Simulation summary

As substituting for Se (site 1 of 4) in HfSeTe [P3m1] (1 in 16) was studied in rev-vdW-DF2 (remark: doubtful: it includes the strain energy of another functional's geometry), where its substitution energy E_sub equals 1.78 eV.
A selenium dopant on a chlorine site in Na3CrCl6 [P-31c, trigonal] (1 in 24) was studied in DFT (LDA) (remark: doubtful: it includes the strain energy of another functional's geometry), where its substitution energy E_sub equals 3.01 eV.
Within r2SCAN+SOC, a gallium dopant on a copper site in copper monoxide (CuO) [P4_2/mmc, tetragonal] (1 in 16) (remark: doubtful: it includes the strain energy of another functional's geometry) is found to have a substitution energy E_sub of -1.50 eV.
A gallium dopant on a zinc site (next to 8 Y and 6 Zn) in Y6RhZn5 [C2/m, monoclinic] (1 in 15) was studied in DFT-HSE06, where its substitution energy E_sub equals -0.68 eV.
Within PET-MAD-S 1.6 (machine-learned potential), a bismuth dopant on a germanium site in Ag2HgGeSSe3 [Cm, monoclinic] (1 in 4) is found to have a substitution energy E_sub of 0.97 eV.
Within DFT-r2SCAN, Ge substituting for Ga (site 2 of 3) in InGa6As7 [Imm2] (1 in 12) (remark: doubtful) is found to have a substitution energy E_sub of 1.57 eV.
A silver dopant on a zinc site (site 3 of 3) in La2CuZn4Ga3 [C222, orthorhombic] (1 in 12) was studied in AM05 (remark: doubtful: it includes the strain energy of another functional's geometry), where its substitution energy E_sub equals 0.33 eV.
Within DFT-HSE06, a lead dopant on a titanium site in cubic Laves phase TiCo2 (1 in 8) is found to have a substitution energy E_sub of 1.75 eV.
A silicon dopant on a tin site in stannite copper cadmium tin sulphide (1 in 4) was studied in DFT-r2SCAN, where its substitution energy E_sub equals -0.74 eV.
A tin dopant on an aluminum site (site 1 of 2) in In2GaAl3Sb6 [Pmm2, orthorhombic] (1 in 6) was studied in DFT-PBEsol (remark: doubtful), where its substitution energy E_sub equals 0.72 eV.
A silicon dopant on a carbon site in Zr2AuC [P6_3/mmc, hexagonal] (1 in 8) was studied in PET-OMAD-S (machine-learned potential), where its substitution energy E_sub equals 2.16 eV.
Li substituting for Ni (site 1 of 2) in CoPt3Ni2Si6 [P4mm] (1 in 8) was studied in DFT-r2SCAN, where its substitution energy E_sub equals 1.52 eV.